Ge2SeS in P21/m, (001) surface by r2SCAN+rVV10 => γ_surf 0.2 J m⁻²
Ac₂MoO₆ (116) surface in No. 142 by r2SCAN => γ_surf 0.6 J m⁻²
Al₄Be₂O₁₁Sc₂ (310) surface in No. 15 by r2SCAN => γ_surf 1.5 J m⁻²
γ′-AlCu₃ (021) surface by r2SCAN+rVV10 => γ_surf 1.7 J m⁻²